First-principles data

| compound | symmetry | method | result |
|---|---|---|---|
| tetragonal Pd3Cu | I4/mmm | r2SCAN | electrons per atom (filled shells, Pd 4d) 9.3; band centre from the Fermi level (filled shells, Pd 4d) -2.62 eV; electrons per atom (filled shells, Cu 3d) 9.8; band centre from the Fermi level (filled shells, Cu 3d) -1.96 eV |
| orthorhombic Ca3InGa | Cmcm | r2SCAN | electrons per atom (filled shells, In 5s) 1.6; band centre from the Fermi level (filled shells, In 5s) -5.35 eV; electrons per atom (filled shells, In 5p) 3.0; band centre from the Fermi level (filled shells, In 5p) -1.49 eV; electrons per atom (filled shells, Ga 4s) 1.7; band centre from the Fermi level (filled shells, Ga 4s) -5.78 eV |
| orthorhombic LuTeCl | Pmmn | r2SCAN+rVV10 | electrons per atom (filled shells, Lu 5d) 1.9; electrons per atom (filled shells, Lu 4f) 14; band centre from the valence band top (filled shells, Lu 4f) -5.40 eV; electrons per atom (filled shells, Te 5s) 1.7; band centre from the valence band top (filled shells, Te 5s) -10.81 eV; electrons per atom (filled shells, Te 5p) 4.6 |
| orthorhombic Mg6Rh5Au | Cmmm | r2SCAN | electrons per atom (filled shells, Rh 4d) 8.9; band centre from the Fermi level (filled shells, Rh 4d) -1.74 eV; electrons per atom (filled shells, Au 5d) 9.8; band centre from the Fermi level (filled shells, Au 5d) -5.14 eV |
| D023 MnPd3 | I4/mmm | r2SCAN | electrons per atom (filled shells, Mn 3d) 5.4; band centre from the Fermi level (filled shells, Mn 3d) -2.96 eV; electrons per atom (filled shells, Pd 4d) 9.4; band centre from the Fermi level (filled shells, Pd 4d) -2.67 eV |
| CuTiSnS4 | Imma | r2SCAN | electrons per atom (filled shells, Cu 3d) 9.7; band centre from the Fermi level (filled shells, Cu 3d) -2.24 eV; electrons per atom (filled shells, Ti 3d) 2.6; band centre from the Fermi level (filled shells, Ti 3d) -2.98 eV; electrons per atom (filled shells, Sn 5s) 1.4; band centre from the Fermi level (filled shells, Sn 5s) -7.75 eV |
| cubic Ca2RuH6 | Fm-3m | r2SCAN | electrons per atom (filled shells, Ru 4d) 7.8; band centre from the valence band top (filled shells, Ru 4d) -0.92 eV; electrons per atom (filled shells, H 1s) 1.3; band centre from the valence band top (filled shells, H 1s) -2.80 eV |
| cubic AcS | Fm-3m | r2SCAN+rVV10 | electrons per atom (filled shells, Ac 6d) 2.1; electrons per atom (filled shells, Ac 5f) 0.4; band centre from the Fermi level (filled shells, Ac 5f) -3.65 eV; electrons per atom (filled shells, S 3p) 4.5; band centre from the Fermi level (filled shells, S 3p) -4.80 eV |
| Zr2TiNiPd3As4 | Pm | r2SCAN | electrons per atom (filled shells, Zr 4d) 3.1; band centre from the Fermi level (filled shells, Zr 4d) -2.98 eV; electrons per atom (filled shells, Ti 3d) 2.9; band centre from the Fermi level (filled shells, Ti 3d) -2.20 eV; electrons per atom (filled shells, Ni 3d) 8.9; band centre from the Fermi level (filled shells, Ni 3d) -2.05 eV |
| tetragonal Zr4Cu3P8 | P-4m2 | r2SCAN | electrons per atom (filled shells, Zr 4d) 3.1; band centre from the Fermi level (filled shells, Zr 4d) -3.80 eV; electrons per atom (filled shells, Cu 3d) 9.7; band centre from the Fermi level (filled shells, Cu 3d) -4.03 eV; electrons per atom (filled shells, P 3p) 3.7; band centre from the Fermi level (filled shells, P 3p) -4.42 eV |
| orthorhombic CsZnO | Immm | r2SCAN+rVV10 | electrons per atom (filled shells, Cs 5p) 5.9; band centre from the valence band top (filled shells, Cs 5p) -8.88 eV; electrons per atom (filled shells, Zn 3d) 9.9; band centre from the valence band top (filled shells, Zn 3d) -6.13 eV; electrons per atom (filled shells, O 2p) 5.4; band centre from the valence band top (filled shells, O 2p) -2.37 eV |
| hexagonal ordered Hf0.5Ti0.5P | P-6m2 | r2SCAN | electrons per atom (filled shells, Hf 5d) 3.2; electrons per atom (filled shells, Ti 3d) 3.0; band centre from the Fermi level (filled shells, Ti 3d) -2.72 eV; electrons per atom (filled shells, P 3p) 3.8; band centre from the Fermi level (filled shells, P 3p) -4.03 eV |